First-principles data

According to r2SCAN, V_N + Cl near the SiO2/GaN(1-100) interface (distance from interface 1 into the GaN: 0.5 Å) (remark: one site in one model; the defect moves or rebonds away from this site; includes a wider rearrangement of the stack; not checked against measurements) has an E_b vs. free Cl atom (E_F = E_V of GaN, positive when bound) of 2.11 eV. At the r2SCAN level, (Si2O)≡Si• + Cl near the interface of HfO2/SiO2 on Si(001) (d = 0.5 Å into Si, interface 4: lower Si(001)/SiO2) (remark: one site in one model; the site was built around H, so may be tight; a lower structure may be missing; not checked against measurements) shows a Cl binding energy at fixed charge state q = 0 (free-atom reference, positive = bound) of 4.48 eV, a chlorine binding energy referenced to the free atom for a Fermi level at the silicon valence band edge (positive when bound) of 4.48 eV, a chlorine binding energy referenced to the free atom for a Fermi level in the middle of the silicon band gap (positive when bound) of 4.48 eV and a dissociation energy to release a free Cl atom with the Fermi level at the CBM of Si (positive if bound) of 4.48 eV.